Computed values

Q: What does r2SCAN+rVV10 give for the band of the symmetric Hf-O stretch of OH bonded to two Hf (2 modes per cell) at the reacting site after the step O-H* + HfCl4 → O-HfCl3* + HCl on amorphous HfO$_{2}$ surface with 6.7 OH groups per nm² (lateral cell size 1.2 nm²) (remark: such values missed their lab check in r2SCAN+rVV10; one small patch, and a learned potential made the glass; the product may have lower forms; less sure, as it couples to atoms that were held)?
A: The mean harmonic wavenumber weighted by IR intensity is 458 cm⁻¹ and the harmonic wavenumber ν̃ of the deuterated analogue (D instead of H) is 453 cm⁻¹.

Task: estimate the ωB97M-V//r2SCAN+rVV10 result for the reaction O-H* + InMe3 → O-InMe2* + CH4 (first ligand exchange) on α-quartz SiO$_{2}$(0001) hydroxylated with 9.7 geminal silanols per square nanometre (1.44 nm² slab cell) (remark: not checked against measurements).
Answer: precursor-state adsorption energy before reaction (negative = bound) -0.74 eV, reaction energy from separated reactants to separated products -1.98 eV, reaction energy ΔE, separated reactants → adsorbed products (before desorption) -2.14 eV and desorption energy E$_{des}$ (gaseous product) 0.17 eV